N diffusion along the (21-31) twin boundary in hcp Ru
functional: RPBE
remark: the same calculation in r2SCAN missed its lab check
energy of the substitutional N above the most stable state of N there: 1.15 eV
energy of the interstitial N above the most stable state of N there: 0.00 eV

N diffusion along the coincidence interface of Mo(110) with β-Si3N4(0001), matched at 15:2 surface cells, rotated by 19.5°, Si3N4 strained by 3.6% and 1.5%
functional: DFT (PBEsol)
remark: the same calculation in r2SCAN missed its lab check; an idealized interface
energy of the substitutional N above the most stable state of N there: 1.24 eV
energy of the interstitial N above the most stable state of N there: 0.00 eV